DFT results

Within r2SCAN+U, cubic VBaO3 is found to have a formation energy of -2.9 eV per atom.

Within r²SCAN, Cd2P3Cl (C2/c) is found to have a formation energy of -0.5 eV per atom.

CsTbCdTe3 (Cmcm) was studied in r2SCAN+rVV10, where its formation energy equals -1.3 eV per atom.

gamma-gadolinium trihydride was studied in r²SCAN, where its formation energy equals -0.7 eV per atom.

Within r²SCAN, CsUO3Cl (P21/m) is found to have a formation energy of -2.9 eV per atom.

Within r²SCAN, InTe2O5F (C2221) is found to have a formation energy of -1.5 eV per atom.

Within r²SCAN, Li3PS4 (Pmn21) is found to have a formation energy of -1.1 eV per atom.

NbBa2Li3N4 (C2/c) was studied in r²SCAN, where its formation energy equals -1.0 eV per atom.

Within r²SCAN, UGeTe (I4/mmm) is found to have a formation energy of -0.8 eV per atom.

AlCuSeS (Cc) was studied in r²SCAN, where its formation energy equals -0.9 eV per atom.

Within r²SCAN, Ga2Yb (P63/mmc) is found to have a formation energy of -0.7 eV per atom.

Nb13LiO33 (C2/m) was studied in r²SCAN, where its formation energy equals -2.9 eV per atom.

Within r²SCAN, Cr2Sr6Li2ON8 (P-1) is found to have a formation energy of -1.2 eV per atom.

In2GaF5 (C2/c) was studied in r2SCAN+rVV10, where its formation energy equals -2.4 eV per atom.

Within r2SCAN+U, ZnMnSn2O6 (R3) is found to have a formation energy of -1.9 eV per atom.

Within r²SCAN, PdK2S2 (Immm) is found to have a formation energy of -1.1 eV per atom.

Pd2RbF5 (Imma) was studied in r²SCAN, where its formation energy equals -1.9 eV per atom.

Within r2SCAN+U, Ni2MgO3 (Immm) is found to have a formation energy of -1.8 eV per atom.

SnSe3 (P21/m) was studied in r2SCAN+rVV10, where its formation energy equals -0.2 eV per atom.

C15 V2Ta was studied in r²SCAN, where its formation energy equals -0.1 eV per atom.

Within r²SCAN, LaSnSbO6 (P312) is found to have a formation energy of -2.4 eV per atom.

Within r²SCAN, V2SnO6 (C2/m) is found to have a formation energy of -2.3 eV per atom.

Within r²SCAN, In2Sr3O6 (I4/mmm) is found to have a formation energy of -2.4 eV per atom.

Within r²SCAN, delafossite AgLuO2 (R-3m) is found to have a formation energy of -2.5 eV per atom.